Calculated properties

Q: What does ωB97M-V/SMD//B3LYP-D4 with no outer waters give for [Sc(HO2)3(H2O)3] (solvent: water) (distorted dodecahedral, singlet, ligand bound by 3 O and 2 OH, protonated at O and coordinated O ×2; ligand, in any protonation state: peroxide)?
A: The intrinsic atomic orbital charge on Sc is 1.33 e, the mean intrinsic atomic orbital charge per HO2 ligand is -0.58 e, the mean intrinsic atomic orbital charge per water ligand is 0.13 e and the intrinsic atomic orbital charge on the most positive H is 0.431 e.

Task: estimate the ωB97M-V/SMD//B3LYP-D4 result for the aqueous oxidation of the Ge-Ge bond of GeH2(GeH3)-GeH3 (a cluster model of germanium) by HO2⁻ (3 further explicit waters, etchant at 1 mol/L, one-step oxidation) (remark: this method missed its lab check; probably too high, as this functional overestimates saddles with a long O-O bond; ωB97M-V's barriers for Ge and SiGe are far above those from measured etch rates).
Answer: gas-phase electronic part of the Gibbs energy barrier at 25 °C 3.1 kJ/mol, continuum solvation part of the Gibbs energy barrier at 25 °C 64.6 kJ/mol, zero-point part of the Gibbs energy barrier at 25 °C 2.6 kJ/mol, thermal enthalpy part of the Gibbs energy barrier at 25 °C 1.8 kJ/mol and entropic (-TΔS) part of the Gibbs energy barrier at 25 °C 48.6 kJ/mol